Within r2SCAN+rVV10 shifted to the HSE06 gap, Ca4BiSbO in I4mm is found to have a n(E ⊥ c) at 589 nm of 3.45 and a nc(589 nm) of 3.24.
Within r2SCAN+rVV10 shifted to the HSE06 gap, Ca2CdSb2 in Pnma is found to have a refractive index at 589 nm for light polarized along a of 4.13, a RI at 589 nm (along b) of 4.34 and a nc(589 nm) of 4.72.
K2Fe(SO4)2·2H2O in P-1 was studied in r2SCAN+U shifted to the HSE06 gap, where its refractive index at 589 nm in a direction 7° from the b axis equals 1.58, its refractive index at 589 nm approximately along c* equals 1.60 and its n(589 nm) nearly ⊥ bc equals 1.60.
CeGaO3 in Pnma was studied in r2SCAN+U shifted to the HSE06 gap, where its refractive index at 589 nm for light polarized along a equals 2.06, its RI at 589 nm (along b) equals 2.06 and its nc(589 nm) equals 2.09.
Within r2SCAN+U shifted to the HSE06 gap, BaFeF6 in I4/mmm is found to have a n(E ⊥ c) at 589 nm of 2.17 and a nc(589 nm) of 1.60.
Ca2YW2O8(AsO4) in I41/a was studied in r2SCAN shifted to the HSE06 gap, where its n(E ⊥ c) at 589 nm equals 2.02 and its nc(589 nm) equals 1.95. As measured, it has a refractive index of 1.87 (paraniite-(Y), single crystal, at 589 nm, in the basal plane) and a refractive index of 1.92 (paraniite-(Y), single crystal, at 589 nm, along c).
Within r2SCAN+rVV10 shifted to the HSE06 gap, CsLiSiAs2 in Cmme is found to have a refractive index at 589 nm for light polarized along a of 3.25, a RI at 589 nm (along b) of 2.69 and a nc(589 nm) of 2.94.
C20H13I in R-3 was studied in r2SCAN+rVV10 shifted to the HSE06 gap, where its n(E ⊥ c) at 589 nm equals 1.88 and its nc(589 nm) equals 2.09.
RaCd2Sb2 in P-3m1 was studied in r2SCAN+rVV10 shifted to the HSE06 gap, where its n(E ⊥ c) at 589 nm equals 4.43 and its nc(589 nm) equals 4.82.
Within r2SCAN shifted to the HSE06 gap, K2SnF6 in P-3m1 is found to have a n(E ⊥ c) at 589 nm of 1.45 and a nc(589 nm) of 1.43.
Within r2SCAN+rVV10 shifted to the HSE06 gap, NaGdTe4 in P4/nbm is found to have a n(E ⊥ c) at 589 nm of 4.76 and a nc(589 nm) of 2.71.
AuAsOSe in P21 was studied in r2SCAN shifted to the HSE06 gap, where its RI at 589 nm (along b) equals 2.53, its refractive index at 589 nm approximately along c* equals 2.67 and its index of refraction at 3° to the a-axis for a wavelength of 589 nm equals 2.82.
Within r2SCAN shifted to the HSE06 gap, Ca3Mg2Cu2P4 in P-3m1 is found to have a n(E ⊥ c) at 589 nm of 3.68 and a nc(589 nm) of 3.30.
Within r2SCAN+rVV10 shifted to the HSE06 gap, BaLa2PtTe5 in P4/mbm is found to have a n(E ⊥ c) at 589 nm of 3.51 and a nc(589 nm) of 4.02.
Within r2SCAN+rVV10 shifted to the HSE06 gap, NaLiTeSe3 in P21/m is found to have a refractive index at 589 nm at 34° to the c axis of 3.60, an index of refraction at 47° to the a-axis for a wavelength of 589 nm of 3.95 and a RI at 589 nm (along b) of 4.41.
K2UO2F4 in C2/m was studied in r2SCAN shifted to the HSE06 gap + spin-orbit coupling, where its refractive index at 589 nm at 43° to the c axis equals 1.52, its RI at 589 nm (along b) equals 1.55 and its index of refraction at 46° to the a-axis for a wavelength of 589 nm equals 1.69.